First-principles data

crystal, space group, system, functional, remark, ⁵³Cr quadrupolar coupling constant C_Q [MHz]
Si2N2O, Cmc21, "Cr on Si's site, charge 0, spin 1, about C1 symmetry, nucleus: Cr with 1 O at 1.73 Å and 3 N at 1.82 to 1.84 Å, part of the defect and with the most spin", r2SCAN on HSE06 geometries, not checked against measurements, -4.49